Calculated properties

amorphous Co0.66Ta0.17Ga0.06B0.11 by r2SCAN meta-GGA (remark: a learned potential made the glass) → harmonic heat capacity at 500 K 0.319 J/g·K, harmonic heat capacity at 600 K 0.323 J/g·K
amorphous Co0.77Ta0.14P0.09 by r2SCAN meta-GGA (remark: a learned potential made the glass; some cells are partly ordered) → harmonic heat capacity at 500 K 0.329 J/g·K, harmonic heat capacity at 600 K 0.332 J/g·K
amorphous Hf0.91Si0.09O2 by r2SCAN+rVV10 (remark: a learned potential made the glass) → harmonic heat capacity at 500 K 0.336 J/g·K, harmonic heat capacity at 600 K 0.348 J/g·K
amorphous Zn0.52Ga0.38Si0.1O1.29 by r2SCAN+rVV10 (remark: a learned potential made the glass) → harmonic heat capacity at 500 K 0.602 J/g·K, harmonic heat capacity at 600 K 0.623 J/g·K
amorphous Ta0.4W0.4Si0.1C0.1 by r2SCAN meta-GGA (remark: a learned potential made the glass) → harmonic heat capacity at 100 K 0.102 J/g·K, harmonic heat capacity at 150 K 0.125 J/g·K, harmonic heat capacity at 200 K 0.138 J/g·K, harmonic heat capacity at 250 K 0.145 J/g·K, harmonic heat capacity at 300 K 0.151 J/g·K, harmonic heat capacity at 400 K 0.157 J/g·K
amorphous Hf31La24Sr24Al21 oxide by r2SCAN+rVV10 (remark: a learned potential made the glass) → harmonic heat capacity at 100 K 0.163 J/g·K, harmonic heat capacity at 150 K 0.233 J/g·K, harmonic heat capacity at 200 K 0.285 J/g·K, harmonic heat capacity at 250 K 0.324 J/g·K, harmonic heat capacity at 300 K 0.352 J/g·K, harmonic heat capacity at 400 K 0.387 J/g·K
amorphous Ge6Se94 by r2SCAN+rVV10 (remark: a learned potential made the glass) → harmonic heat capacity at 100 K 0.228 J/g·K, harmonic heat capacity at 150 K 0.267 J/g·K, harmonic heat capacity at 200 K 0.286 J/g·K, harmonic heat capacity at 250 K 0.296 J/g·K, harmonic heat capacity at 300 K 0.302 J/g·K, harmonic heat capacity at 400 K 0.309 J/g·K
amorphous Al70Si14Hf9La7 oxynitride with 16% N by r2SCAN+rVV10 (remark: a learned potential made the glass) → harmonic heat capacity at 500 K 0.721 J/g·K, harmonic heat capacity at 600 K 0.759 J/g·K